Calculated properties

Within GGA-PBEsol, Nb2Co3Zn2 (R-3m) is found to have a lowest optical phonon frequency at Γ (imaginary shown as negative) of 107.2 cm⁻¹. A substitutional B impurity at the N site (next to 1 Mo and 5 Ta) in monoclinic MoTa3N4 (P2/m) (1 in 16) was studied in GGA-PBEsol, where its substitutional energy equals 1.96 eV. the monoclinic RhTa(001) surface (P2/m) (11.3 Å film) was studied in GGA-PBEsol, where its density of electronic states g(E) within roughly 0.2 eV on either side of the Fermi level equals 0.864 states/eV per atom. the hexagonal Pd3Pt(11-20) surface (P-6m2) (8.2 Å film) was studied in HSEsol (remark: doubtful: it includes the strain energy of another functional's geometry), where its surface energy γ equals 1.95 J/m^2. AgAu3Hg4SeS3 (P1) was studied in r²SCAN (remark: doubtful: it relaxed to a cell whose proportions differ from the given one's by over 8%), where its cell volume per atom equals 25.3 Å3/atom. A substitutional Mo impurity at the Cr site in tetragonal ZnPd9Cr2 (P4/mmm) (1 in 8) was studied in r²SCAN (remark: not the ground state; doubtful), where its net spin magnetization integrated over the cell equals 20.66 Bohr magnetons. the orthorhombic Ir2YB2(010) surface (Fddd) (6.9 Å film) was studied in r²SCAN, where its surface energy γ equals 2.01 J/m^2. Within GGA-PBEsol, orthorhombic RuLiO3 (Pnma) is found to have a density of electronic states g(E) within roughly 0.4 eV on either side of the Fermi level of 0.649 states/eV per atom, a G_H of 93.71 GPa, a Hill-averaged Young's modulus of 231.4 GPa, a Poisson's ratio from the Hill-averaged bulk and shear moduli of 0.234, a polycrystalline P-wave velocity of 6.975 km/s and a polycrystalline transverse sound velocity of 4.107 km/s. the tetragonal GeSiO4(001) surface (P-42_1m) (5.6 Å film) was studied in HSE06@PBE, where its calculated energy band gap equals 4.92 eV. The neutral Fe vacancy (site 1 of 4) in rhombohedral NiFe7 (R-3m) (32-atom cell) was studied in r²SCAN, where its density of electronic states g(E) within roughly 0.4 eV on either side of the Fermi level equals 0.589 states/eV per atom, its degree of spin polarisation around E_F equals -53.67 %, its net spin magnetization integrated over the cell equals 75.44 Bohr magnetons and its max. atomic spin moment m_s equals 2.863 Bohr magnetons. Within r²SCAN, rhombohedral MoTi4C5 (R-3m) is found to have a density of electronic states g(E) within roughly 0.4 eV on either side of the Fermi level of 0.244 states/eV per atom. Sr substituting for Ca in CaSO4 (I41/a) (1 in 8) was studied in B3LYP, where its calculated maximum gap around the Fermi energy equals 8.494 eV and its calculated ε(lowest unoccupied) − ε(highest occupied) equals 8.494 eV. Within vdW-DF-C09, the neutral In vacancy in trigonal InAu2PdCo (P3m1) (30-atom cell) is found to have a density of electronic states g(E) within roughly 0.4 eV on either side of the Fermi level of 1.081 states/eV per atom, a degree of spin polarisation around E_F of 2.02 %, a net spin magnetization integrated over the cell of 0.230 Bohr magnetons and a max. atomic spin moment m_s of 1.874 Bohr magnetons. Within HSE, N substituting for O (site 1 of 2) in Na3Ca2TaO6 (Fddd) (1 in 12) is found to have a calculated maximum gap around the Fermi energy of 2.461 eV, a calculated ε(lowest unoccupied) − ε(highest occupied) of 2.413 eV, a net spin magnetization integrated over the cell of 1 Bohr magnetons and a max. atomic spin moment m_s of 0.704 Bohr magnetons. Within r²SCAN, a substitutional Ba impurity at the Sr site in orthorhombic strontium stannate (SrSnO3) (Imma) (12.5% Ba) is found to have a calculated maximum gap around the Fermi energy of 2.395 eV and a calculated ε(lowest unoccupied) − ε(highest occupied) of 2.395 eV. Measurements on SrSnO3 (Pnma) find an optical gap of 3.88 eV (298 K, direct allowed transition, undoped, UV-visible absorption). The (11-20) face of rhombohedral cesium dibromoiodide (CsIBr2) (R-3m) (12.8 Å film) was studied in HSE, where its calculated energy band gap equals 3.02 eV. A neutral Al-on-Y antisite in Y2Cu4GaAl3 (P-4m2) (30-atom cell, from the pure elements) was studied in PET-OMAD-S (machine-learned potential), where its formation energy equals 2.84 eV. the tetragonal ZnBeTe2(110) surface (I-42d) (10.3 Å film) was studied in r²SCAN, where its surface energy γ equals 0.37 J/m^2. Within GGA-PBEsol, Nb substituting for Cu (site 2 of 2) in Cu3AsSe4 (I-42m) (1 in 15) is found to have a density of electronic states g(E) within roughly 0.4 eV on either side of the Fermi level of 0.380 states/eV per atom. tetragonal ZrNiGeAs (P4/nmm) was studied in MACE-MPA-0 (machine-learned potential), where its lowest optical phonon frequency at Γ (imaginary shown as negative) equals 106.1 cm⁻¹. monoclinic PtCs2IClBr2 (Pm) was studied in GGA-PBEsol, where its mean electronic dielectric constant ε_∞ equals 3.113 and its n_avg (long-wavelength limit, mean over directions) equals 1.764. hexagonal vanadium digermanide (VGe2) (P6_222) was studied in GGA-PBEsol, where its ΔH_f equals -0.27 eV atom⁻¹. Within PET-OMAD-S (machine-learned potential), a substitutional Zr impurity at the Ca site in tetragonal Y2MgCa (P4mm) (1 in 8) is found to have a substitutional energy of 0.78 eV. tetragonal ZnCaBa (P4/mmm) was studied in HSE, where its calculated energy band gap equals 0.00 eV. Within HSE, a film, in (111) orientation, of In8ZnAg3 (about 11 Å thick, with Ga for the outermost In) is found to have a calculated energy band gap of 0.00 eV. Within HSE, a substitutional K impurity at the Ba site (9-fold site) in monoclinic Sn3Al2Ba3 (P2_1/m) (1 in 12) is found to have a calculated ε(lowest unoccupied) − ε(highest occupied) of 0.000 eV. Within SOGGA, tetragonal Cu9Ag (P4/m) is found to have a density of electronic states g(E) within roughly 0.2 eV on either side of the Fermi level of 0.294 states/eV per atom. Within optB88-vdW, the trigonal VTiN(11-20) surface (P3m1) (5.8 Å film) is found to have a work function of 3.02 eV. monoclinic Sn5Pd2Mg4 (P2/m) was studied in SCAN+rVV10, where its density of electronic states g(E) within roughly 0.4 eV on either side of the Fermi level equals 0.366 states/eV per atom. Within rVV10, an isolated sheet of rhombohedral Tl2SrO2 (R-3m) (3 layers) is found to have a cleaving energy of 0.45 J/m^2. The neutral Sr vacancy in tetragonal Sr2HFCl2 (P-4m2) (24-atom cell) was studied in TASK, where its net spin magnetization integrated over the cell equals 2 Bohr magnetons. Within GGA-PBEsol, tetragonal InK4Br5 (I4/m) is found to have a cell volume per atom of 35.0 Å3/atom.